Simulation summary

* monoclinic ZrO2 (P21/c), Cl on O's site next to a vacancy of O, charge 0, spin 1/2, on the O site with 3 Zr at a mean 2.09 Å and the O site with 3 Zr at a mean 2.09 Å, about C1 symmetry, nucleus: O with 4 Zr at 2.14 to 2.27 Å, 3.78 Å from the atom with the most spin: r2SCAN on HSE06 geometries electric quadrupole interaction constant eQV_zz/h of O-17 -0.47 MHz, net unpaired spin inside the atomic Voronoi polyhedron 0.030 electrons
* a-In–Ga–Zn–O with cation ratio In:Ga:Zn = 4:1:1, In atom (bonded to 5 O; 2.27 Å from the defect) at an O vacancy (charge +2; the missing O was bonded to 2 In and 1 Zn; nearest metals Zn at 1.9 Å, In at 1.9 Å, In at 2.3 Å, In at 3.1 Å and In at 3.2 Å): LAK on r2SCAN geometries (remark: such values missed their lab check, which had only other elements; a learned potential made the glass) QCC C_Q for In-115 284 MHz
* complex of one nitrogen vacancy and 2 hydrogen atoms near the interface of Si3N4 on the polar surfaces of GaN, 6.0 Å into the GaN from its (000-1) nitrogen-face interface with Si3N4 (interface 2): HISS (remark: one site in one model; its depth differs with its charge; the same calculation in HSE06 missed its lab check) +3/+1 trap level above the GaN valence band edge 2.14 eV
* InSb (F-43m) with Si on 1.56% of the In sites (2.3×10²⁰ cm⁻³), periodic array of neutral dopants, at the undoped r2SCAN+rVV10 lattice, no spin-orbit coupling: LAK on r2SCAN geometries (remark: not checked against measurements; the band is ill-defined at some k-points) folding-corrected band slope dE/dk at the Fermi surface relative to the undoped band's 1, fraction of spectral weight remaining in the unfolded band at the Fermi surface (FS) 94 %, Si band character at E_F 2.2 %, projected weight of the undoped band on the atom to be replaced, at the Fermi surface 0.8 %
* zircon-type HfSiO4, pair made of Y substituting for Hf and Y substituting for Hf (YHf–YHf), most stable configuration of each charge state: HSE06 hybrid DFT (remark: the pair may not be bound; not checked against measurements) ΔE^f (q = -2, E_F = E_v, hydrostatic, ΔV/V_0 = -1.5%) 406 meV, ΔE^f (q = -2, E_F = E_v, hydrostatic, ΔV/V_0 = +1.5%) -407 meV, change in defect formation energy at -2% biaxial strain in the (001) plane for charge state -2, with the Fermi level at the VBM 732 meV, change in defect formation energy at +2% biaxial strain in the (001) plane for charge state -2, with the Fermi level at the VBM -688 meV, E_form(ε = -1%) − E_form(ε = 0), uniaxial σ ∥ [100], q = -2, E_F = E_V, lowest-energy orientation 166 meV, E_form(ε = +1%) − E_form(ε = 0), uniaxial σ ∥ [100], q = -2, E_F = E_V, lowest-energy orientation -169 meV
* (0001) surface of β-Si3N4 covered with NH2 (6.0 nm⁻²) and NH (6.0 nm⁻²), reaction N-H* + N-Si(NH2)3* → (N)2Si(NH2)2* + NH3 (condensation; following N-H* + SiCl4 → N-SiCl3* + HCl and then N-SiCl3* + NH3 → N-SiCl2(NH2)* + HCl and then N-SiCl2(NH2)* + NH3 → N-SiCl(NH2)2* + HCl and then N-SiCl(NH2)2* + NH3 → N-Si(NH2)3* + HCl; the grafted Si is bonded to one NH of the surface), A_cell = 1.50 nm²: HSE06-D3(BJ)//r2SCAN+rVV10 with a CCSD(T) cluster correction (remark: not checked against measurements; a higher saddle may lie on the way; the by-product is still bonded) activation barrier for the reverse reaction, starting from the adsorbed products 0.48 eV
* Si (Fd-3m), Ag substituting for Si at the 30° Shockley partial, Burgers vector 1/6⟨112⟩, line along ⟨110⟩, glide plane (111), core structure: glide set, with its core atoms paired along the line, one defect per 15.4 Å of line: r2SCAN meta-GGA (remark: not checked against measurements) core-site defect level (0/-1) above bulk E_v 0.32 eV, (+1/0) transition level above the bulk valence band maximum for the defect in bulk material 0.08 eV, (0/-1) transition level above the bulk valence band maximum for the defect in bulk material 0.55 eV
* Langmuir–Hinshelwood step Al(N(CH3)2)* + H* -> Al* + HN(CH3)2* over Al-terminated NiAl(100): harmonic transition-state theory on rev-vdW-DF2 (remark: this method missed its lab check on barriers; the saddle is only one stage's, and another may be higher; DFT didn't follow the whole path) log10 of the forward reaction rate per site in s⁻¹ at unit coverages and 200 °C -0.7, log10 of the forward reaction rate per site in s⁻¹ at unit coverages and 300 °C 1.9, log10 of the forward reaction rate per site in s⁻¹ at unit coverages and 400 °C 3.7, log10 of the reverse reaction rate per site in s⁻¹ at unit coverages and 300 °C 4.6
* ScCp3 adsorbed on Al/Sc-terminated Al3Sc(111) precovered with 15.3 Al per nm², slab cell with a surface area of 2.03 nm²: RPBE//rev-vdW-DF2 (remark: the same calculation in rev-vdW-DF2 missed its lab check on clean surfaces; the surface itself rearranges) adsorption energy ΔE_ads (exothermic negative) 0.09 eV, coverage-induced change in adsorption energy from the clean surface (positive if weaker) 0.31 eV
* single tungsten adatom on Cu(100) whose surface layer is a quarter Ga: r2SCAN+rVV10 (remark: functionals disagree on its spin; the added element's arrangement is assumed) distance to the closest Cu atom at the transition state for the easiest surface hop 2.40 angstrom, height above the topmost atom of the clean surface at the saddle point of the lowest-barrier hop 1.84 angstrom, Bader charge at the transition state for the most favourable hop 0.19 e, magnitude of the adatom's Hirshfeld magnetic moment (spin only) at the easiest hop's transition state 3.78 μB
* amorphous In2O3 (a-In2O3), 10 O atoms (those within 4 Å of the defect) at interstitial H (charge -1; as H on metal; nearest metals In at 1.8 Å, In at 2.0 Å, In at 2.9 Å, In at 3.1 Å and In at 3.1 Å): r2SCAN meta-GGA (remark: not checked against measurements; a learned potential made the glass; usually not the lowest form at this charge; includes a lasting rearrangement of the glass; without the cell's charged background, about 0.2 eV higher per unit of positive charge) average initial-state O 1s BE shift vs. the same atoms in the defect-free cell -0.01 eV
* a-In–Ga–Zn–O with cation ratio In:Ga:Zn = 1:3:6, O atom (neighbours Ga at 1.84 Å (which has 4 O), Zn at 1.94 Å (4 O), Zn at 1.98 Å (3 O), Zn at 2.30 Å (4 O); 2.55 Å from the defect) at interstitial H (charge -1; as H on metal; nearest metals Zn at 1.7 Å, Zn at 1.7 Å, Ga at 2.9 Å, Zn at 3.1 Å and Ga at 3.4 Å): LAK ΔSCF on r2SCAN geometries (remark: not checked against measurements; a learned potential made the glass; usually not the lowest form at this charge; without the cell's charged background, about 0.2 eV higher per unit of positive charge) O 1s XPS binding energy shift vs. the mean over O atoms in the defect-free film -0.04 eV
* bare β-Ga2O3(010), surface Ga atom (bonded to 5 O; 1.7 Å below the adsorbate-free surface's top heavy atom) beside reacted SiF4 (split into F3Si (on Ga and O) and F (on Ga)), coverage 0.73 per nm²: r2SCAN+rVV10 (remark: the surface is metastable, as it has a lower form; other products may be lower) shortest Ga–O bond length 1.89 angstrom, maximum Ga–O bond length 2.06 angstrom
* dissociation of adsorbed CH3C into adsorbed CH2C and H on Rh(100): harmonic transition-state theory on RPBE//rev-vdW-DF2 log10 of the forward rate constant in s⁻¹ at 200 °C 4.9, log10 of the forward rate constant in s⁻¹ at 300 °C 6.2, log10 of the forward rate constant in s⁻¹ at 400 °C 7.1, log10 of the reverse reaction rate per site in s⁻¹ at unit coverages and 300 °C 8.3
* InAlP2 (P-4m2) with Si on 6.25% of the In sites (6.8×10²⁰ cm⁻³), ordered alloy, periodic array of neutral dopants, at the undoped r2SCAN lattice: r2SCAN meta-GGA (remark: not checked against measurements) spin-orbit correction to the Fermi energy measured from the conduction band minimum of the undoped host with rigid bands at the same electron density 0.024 eV
* TS of the protolysis Ta(NH2)I4(g) + NH3(g) → Ta(NH2)2I3(g) + HI(g), 2-step reaction in the singlet state, step 1: ωB97X-D3(BJ) magnitude of ν_imag 68 cm-1, Hirshfeld group charge Q of the atoms originating from the first reactant -0.20 e
* reaction [Cd(C2HO4)(H2O)5]⁺ ⇌ [Cd(C2O4)(H2O)4] + H2O + H⁺ in aqueous solution, ligand, in any protonation state: oxalate: r2SCAN-D4/SMD//B3LYP-D4 with 12 explicit outer waters (remark: the same calculation in ωB97M-V/SMD missed its lab check; the method's mean absolute error on like measurements is 2.6 log units) acid ionization constant (pK_a) at 25 °C -1.0
* GaN, pair made of Cd substituting for Ga and B substituting for Ga (CdGa–BGa), most stable configuration of each charge state: HSEsol (remark: not checked against measurements) minimum principal component of the elastic dipole tensor, charge state -1, Fermi level at the valence band maximum (positive for expansion) -8.9 eV, intermediate principal component of the defect elastic dipole in charge state -1, Fermi energy at the valence-band maximum, positive for a defect that expands the host -5.4 eV, largest principal value of the elastic dipole tensor in charge state -1 with the Fermi level at the VBM (positive for lattice expansion) -5.2 eV
* gaseous V(OMe)4, name: tetramethoxovanadium: G0W0@ωB97X-D3(BJ)//ωB97X-D3(BJ) (remark: not checked against measurements) electron binding energy of occupied level 13, numbered downward from the highest with degenerate levels taken together 15.5 eV, electron binding energy of occupied level 14, numbered downward from the highest with degenerate levels taken together 15.8 eV, electron binding energy of occupied level 15, numbered downward from the highest with degenerate levels taken together 21.9 eV, electron binding energy of occupied level 16, numbered downward from the highest with degenerate levels taken together 30.1 eV
* amorphous In-Ga-Zn oxide (In:Ga:Zn = 1:4:1), O atom (bonded to 2 Ga and 1 Zn; 3.61 Å from the defect) at interstitial H (charge -1; as H on metal; nearest metals Ga at 1.6 Å, Ga at 2.1 Å, In at 3.1 Å, Ga at 3.3 Å and Ga at 3.4 Å): LAK on r2SCAN geometries (remark: such values missed their lab check; a learned potential made the glass; usually not the lowest form at this charge; includes a lasting rearrangement of the glass) ¹⁷O C_Q 5.23 MHz
* c-BN, Fe substituting for B (FeB), charge 0, spin 5/2, about Td symmetry, nucleus: B with 4 N at 1.56 Å, 3.61 Å from the atom with the most spin, mean of 6 alike: r2SCAN on HSE06 geometries boron-11 quadrupole coupling constant (QCC) -0.05 MHz, net unpaired spin inside the atomic Voronoi polyhedron 0.000 electrons
* initially bare bixbyite Y2O3(111), after replacing 6.2 O per nm² by S, reaction O(surface) + 1/2 S2(g) → S(surface) + 1/2 O2(g), 1.94 nm² cell: r2SCAN+rVV10 (remark: not checked against measurements; a rebuilt layer, which a real surface needn't reach) average reaction energy from zero to this coverage 1.75 eV
* HfC (Fm-3m), Au impurity, chemical-potential range limited by precipitation of the pure elements or by vacancies forming spontaneously, without other compounds as competing phases: optB86b-vdW on r2SCAN geometries (remark: the same calculation in r2SCAN missed its lab check) Hf-rich equilibrium activation enthalpy of diffusion via V_C, with its most stable site as the zero of energy 3.74 eV, equilibrium E_a for C-vacancy-assisted diffusion from the ground-state site, C-rich 5.16 eV
* c(4×4)β reconstruction of clean AlAs(001), reaction P2(g) → P2* (adsorption of a growth species), A_cell = 1.28 nm²: r2SCAN+rVV10 (remark: a bond of the slab itself opens) change in the cell's outward dipole (with the molecule adsorbed, from the slab before adsorption) -0.05 e Å
* HfSi2 (Cmcm), freestanding 1.82 nm (001) film, number of atomic layers: 10, T: 300 K, transport axis: [1-10]: PBEsol + non-self-consistent spin-orbit coupling on rescaled r2SCAN geometries (remark: not checked against measurements) width-normalized ballistic conductance at ΔE_F = -0.2 eV 5.80 G₀/nm, width-normalized ballistic conductance at ΔE_F = -0.1 eV 5.37 G₀/nm, width-normalized ballistic conductance at ΔE_F = +0.1 eV 2.67 G₀/nm, width-normalized ballistic conductance at ΔE_F = +0.2 eV 1.70 G₀/nm
* clean Ge(111)-(2×2) with adatoms, reaction SnH4(g) → SnH3* + H* (dissociative adsorption; SnH3 goes to the Ge rest atom and H to the Ge adatom) at an adatom and the nearest rest atom (bare Ge and bare Ge), in-plane supercell area 1.66 nm²: transition-state theory on r2SCAN+rVV10 (remark: this method missed its lab check on barriers; a barrierless path may exist; a lower path may exist) log10 of the reaction rate per free site in s⁻¹ from the gas at 1 Torr and 300 °C 0.6, log10 of the reaction rate per free site in s⁻¹ from the gas at 1 Torr and 400 °C 0.8, log10 of the reaction rate per free site in s⁻¹ from the gas at 1 Torr and 500 °C 1.0, log10 k (s⁻¹) for barrier crossing from the adsorbed state, 300 °C 7.4, log10 k (s⁻¹) for barrier crossing from the adsorbed state, 400 °C 7.9, log10 k (s⁻¹) for barrier crossing from the adsorbed state, 500 °C 8.3
* H-terminated InN(0001) apart from the reaction site, reaction SiH3* + H* → SiH4(g) (recombinative desorption) at two neighbouring top atoms (In-SiH3 and In-H), 0.75 ML H coverage, 1.30 nm² surface cell: r2SCAN+rVV10 (remark: its electronic state is in doubt) change in activation barrier due to zero-point energy -0.04 eV
* Zn atom inserted into amorphous Hf41Si11N48, relaxation started from the biggest holes in the network, averaged over sites: RPBE on r2SCAN geometries (remark: not checked against measurements; a learned potential made the glass) dissolution energy relative to bulk Zn 0.93 eV
* a-In–Ga–Zn–O with cation ratio In:Ga:Zn = 2:1:3, O atom (bonded to 2 Ga and 1 Zn; 3.52 Å from the defect) at interstitial H (charge -1; as H on metal; nearest metals Zn at 1.7 Å, Ga at 1.8 Å, In at 2.6 Å, Ga at 3.0 Å and Zn at 3.0 Å): r2SCAN meta-GGA (remark: such values missed their lab check; a learned potential made the glass; usually not the lowest form at this charge) ¹⁷O C_Q 3.95 MHz, electric field gradient asymmetry parameter 0.86
* non-crystalline Nb2O5, reaction Nb-O + CH3OH → Nb-OCH3 + H-O of one molecule with one Nb-O bond, one site picked for a low-lying product, d(Nb–O) = 1.8 Å, ∠Nb–O–Nb = 142°, attacked Nb bound to 5 O, leaving O to 2 Nb: r2SCAN on r2SCAN+rVV10 geometries (remark: the same calculation in r2SCAN+rVV10 missed its lab check on reaction energies; a learned potential made the glass; other bonds change too; the search is unsure in glasses with a metal; the attacked bond doesn't fully break) reaction energy relative to the gas-phase molecule and the pristine glass (negative = exothermic) -0.35 eV
* a-Ta2O5 (4.7 OH/nm²), C atom (in C3H7AlO; bonded to 3 H and C; 1.6 Å above the adsorbate-free surface's top heavy atom) of the adsorbed product of the step O-H* + O-AlMe(OiPr)* → (O)2Al(OiPr)* + CH4 (earlier: AlMe2(OiPr) monomer binds at O-H and loses Me as CH4), adsorbate coverage of 0.79 per nm²: r2SCAN ΔSCF on r2SCAN+rVV10 geometries (remark: not checked against measurements; one small patch, and a learned potential made the glass; the surface is metastable, as it has a lower form; the product may have lower forms) C 1s binding energy shift relative to C bonded to 3 H and C in gas-phase AlMe2(OiPr) -0.57 eV, initial-state part of the C 1s shift (relative to C bonded to 3 H and C in gaseous AlMe2(OiPr)) 0.29 eV, final-state shift ΔE_f of the C 1s level relative to C bonded to 3 H and C in gaseous Me2Al(O-i-Pr) -0.86 eV
* bare InP(110), reaction GeH4(g) → GeH3* + H* (dissociative adsorption; GeH3 goes to the In atom and H to the P atom) at two bonded surface atoms (bare In and bare P), in-plane supercell area 1.47 nm²: transition-state theory on rev-vdW-DF2//r2SCAN+rVV10 (remark: r2SCAN+rVV10 missed its lab check on barriers) log10 of the reaction rate per free site in s⁻¹ from the gas at 1 Torr and 400 °C -3.1, log10 of the reaction rate per free site in s⁻¹ from the gas at 1 Torr and 550 °C -1.8, log10 of the reaction rate per free site in s⁻¹ from the gas at 1 Torr and 700 °C -0.8, log10 k (s⁻¹) for barrier crossing from the adsorbed state, 400 °C 4.1, log10 k (s⁻¹) for barrier crossing from the adsorbed state, 550 °C 5.7, log10 k (s⁻¹) for barrier crossing from the adsorbed state, 700 °C 6.8